r²SCAN predicts that Ti3W2NiCu3 (space group No. 107) has a crystal density of 10.08 g/cc, a ΔE vs. competing phases of 3 meV per atom, an E_coh of 5.32 eV/atom and an electronic density of states at the Fermi level N(E_F) of 0.49 per eV per atom.
r²SCAN gives Pt3ZnSi5 (space group No. 15) a crystal density of 9.15 g/cc, a ΔE vs. competing phases of -21 meV per atom, an E_coh of 5.16 eV/atom and an electronic density of states at the Fermi level N(E_F) of 0.23 per eV per atom.